a shorted capacitor of wurtzite Al0.67Sc0.33N (0001) between SrO-ended SrIrO3(001) electrodes, 8 cation planes thick, ordered alloy with zigzag chains of the rarer cation, cubic perovskite SrIrO3 strained to fit the film, single domain, polarity named as it started, at the interface that the polarization points toward; r2SCAN+rVV10 (remark: not checked against measurements; the electrode is strained by up to 5.1%; the film didn't stay uniform, so its phase and any polarization are only the starting ones; an electrode reconstructed; an interface reacted); density of atomic contacts across the interface between film-side N and electrode-side Sr: 1.2 per nm²; minimum d(N–Sr) across the interface (film N, electrode Sr): 3.03 Å; average N(film)–Sr(electrode) contact distance: 3.03 Å; density of atomic contacts across the interface between film-side Al and electrode-side Sr: 12.1 per nm²; minimum d(Al–Sr) across the interface (film Al, electrode Sr): 3.17 Å; average Al(film)–Sr(electrode) contact distance: 3.41 Å